{"formula": "Hg₆La₂SiGe", "sg": "No. 38", "xc": "PET-OMat-S (machine-learned potential)", "remark": "without LO-TO splitting", "highest zone-center phonon frequency [cm-1]": 286}